DFT results

monoclinic Cd₅OS₄ [P2₁] by r2SCAN+rVV10 => shear modulus 16 GPa, E-modulus 44 GPa
tetragonal Cd₂SiTe₄ [I4̄2m] by r2SCAN+rVV10 => cell volume per atom 34 A^3/atom